non-crystalline Si3N4 with 4.3 surface NH2 and 4.3 surface NH per square nanometer, reaction [C2H3O2]* + Hf(MeCp)2Me(OMe) → Me* + [C2H3O2]Hf(MeCp)2(OMe) (Hf(MeCp)2Me(OMe) = methoxo(methyl)bis(methylcyclopentadienyl)hafnium) at a full inhibitor layer of acetic acid (bound by AcOH + NH2* → C2H3O2* + NH3; 4.3 per nm²), 1.16 nm² cell, gas at 10 Pa | transition-state theory on optB88-vdW//r²SCAN+rVV10 (remark: not checked against measurements; an unconfirmed saddle; its edge-sharing tetrahedra may be unusually reactive; one patch of a glass that a learned potential made; the separated products may be too high; the slab has a lower form; with estimated vibrations) | log10 of the net rate per site in s⁻¹, ignoring competing reactions (150 °C) -27.7 | log10 of the net rate per site in s⁻¹, ignoring competing reactions (250 °C) -23.4 | log10 of the net rate per site in s⁻¹, ignoring competing reactions (350 °C) -20.5
bare Ru(0001), reaction Ru(tmm)(CO)3 → Ru(tmm)(CO)2* + CO* (Ru(tmm)(CO)3 = tricarbonyl(trimethylenemethane)ruthenium) at a full inhibitor layer of 1-hexyne (bound by BuCCH → C6H9* + ½ H2; 6.3 per nm²), less one molecule per cell,, 1.57 nm² cell, gas at 10 Pa | transition-state theory on optB88-vdW//r²SCAN+rVV10 (remark: not checked against measurements; from a constrained structure, not a true saddle; other bonds change too; the final products' energy is unknown; the top may be a constrained point on the way into the layer; with estimated vibrations) | log10 of the net rate per site in s⁻¹, ignoring competing reactions (150 °C) -41.4 | log10 of the net rate per site in s⁻¹, ignoring competing reactions (250 °C) -33.8 | log10 of the net rate per site in s⁻¹, ignoring competing reactions (350 °C) -28.5
α-cristobalite SiO2(101) with 4.9 single silanols per nm², reaction aniline → NHPh* + H* (by N-H scission, opening one of the surface's Si-O bonds), 1.63 nm² cell, gas at 10 Pa | transition-state theory on optB88-vdW//r²SCAN+rVV10 (remark: r2SCAN+rVV10 missed its lab check on sticking probabilities; the product can fall back, so it assumes a further step that takes 1 s; with estimated vibrations) | log10 of the net rate per site in s⁻¹, ignoring competing reactions (150 °C) -22.2 | log10 of the net rate per site in s⁻¹, ignoring competing reactions (250 °C) -20.8 | log10 of the net rate per site in s⁻¹, ignoring competing reactions (350 °C) -19.8 | log10 of the net rate per site in s⁻¹, ignoring competing reactions (450 °C) -19.1
amorphous HfO2 with 6.7 OH per nm², reaction [C4H9S]* + HfCp2Cl2 → Cl* + [C4H9S]Hf(C5H5)2Cl (HfCp2Cl2 = dichlorobis(cyclopentadienyl)hafnium) at a full inhibitor layer of butanethiol (bound by BuSH + OH* → C4H9S* + H2O; 3.3 per nm²), less one molecule per cell,, 1.19 nm² cell, gas at 10 Pa | transition-state theory on optB88-vdW//r²SCAN+rVV10 (remark: not checked against measurements; from a constrained structure, not a true saddle; in the adsorbed product the ligand only bridges to the surface; one patch of a glass that a learned potential made; the constraint may raise the top; the products lie above the transition state; with estimated vibrations) | log10 of the net rate per site in s⁻¹, ignoring competing reactions (150 °C) -2.6 | log10 of the net rate per site in s⁻¹, ignoring competing reactions (250 °C) -1.2 | log10 of the net rate per site in s⁻¹, ignoring competing reactions (350 °C) -0.6
clean W(110) surface, reaction [C5H13O2Si]* + Mo(CO)6 → [C5H13O2Si]Mo(CO)5* + CO at a full inhibitor layer of trimethoxy(propyl)silane (bound by Si(nPr)(OMe)3 → SiC5H13O2* + CH2O* + ½ H2; 2.0 per nm²), 1.48 nm² cell, gas at 10 Pa | transition-state theory on rev-vdW-DF2//r²SCAN+rVV10 (remark: not checked against measurements; an unconfirmed saddle; the separated products may be too high; with estimated vibrations) | log10 of the net rate per site in s⁻¹, ignoring competing reactions (150 °C) -16.4 | log10 of the net rate per site in s⁻¹, ignoring competing reactions (250 °C) -13.8 | log10 of the net rate per site in s⁻¹, ignoring competing reactions (350 °C) -11.9
clean TiN(100), reaction [C4H7O]* + HfCl4 → Cl* + [C4H7O]HfCl3* at a full inhibitor layer of butanal (bound by butanal → C4H7O* + ½ H2; 5.6 per nm²), 1.78 nm² cell, gas at 10 Pa | transition-state theory on r²SCAN+rVV10 (remark: not checked against measurements; from a constrained structure, not a true saddle; in the adsorbed product the ligand only bridges to the surface; the product can fall back, so it assumes a further step that takes 1 s; with estimated vibrations) | log10 of the net rate per site in s⁻¹, ignoring competing reactions (150 °C) -13.0 | log10 of the net rate per site in s⁻¹, ignoring competing reactions (250 °C) -13.1 | log10 of the net rate per site in s⁻¹, ignoring competing reactions (350 °C) -13.0
Cl-terminated Si(100)-(2×1), one Cl per surface dimer atom, reaction Cl* + PH3 → PH2* + HCl, 1.18 nm² cell, gas at 10 Pa | transition-state theory on rev-vdW-DF2//r²SCAN+rVV10 (remark: this method missed its lab check on sticking probabilities) | log10 of the net rate per site in s⁻¹, ignoring competing reactions (150 °C) -8.3 | log10 of the net rate per site in s⁻¹, ignoring competing reactions (250 °C) -6.6 | log10 of the net rate per site in s⁻¹, ignoring competing reactions (350 °C) -5.3 | log10 of the net rate per site in s⁻¹, ignoring competing reactions (450 °C) -4.4
a-Al2O3 with an OH site density of 7.2 sites/nm², reaction O-H* + Hf(NMe2)4 → O-Hf(NMe2)3* + HNMe2 (Hf(NMe2)4 = tetrakis(dimethylamido)hafnium) at a full inhibitor layer of ethanol (bound by EtOH + OH* → C2H5O* + H2O; 5.4 per nm²), 1.11 nm² cell, gas at 10 Pa | transition-state theory on rev-vdW-DF2//r²SCAN+rVV10 (remark: not checked against measurements; a surface atom is drawn up, over an unknown barrier; from a constrained structure, not a true saddle; one patch of a glass that a learned potential made; the slab has a lower form; the top may be a constrained point on the way into the layer; with estimated vibrations) | log10 of the net rate per site in s⁻¹, ignoring competing reactions (150 °C) -15.8 | log10 of the net rate per site in s⁻¹, ignoring competing reactions (250 °C) -13.9 | log10 of the net rate per site in s⁻¹, ignoring competing reactions (350 °C) -12.5